DFT results

[PBEsol] TiRuV2N4 [P3m1, no. 156]: density of states within about 0.2 eV of the Fermi energy = 0.499 states/eV per atom